Simulation summary

With rev-vdW-DF2, we obtain for tetragonal MnNiSe2 (P-4m2) a N(E) within ~0.4 eV of EF of 0.775 states/eV per atom.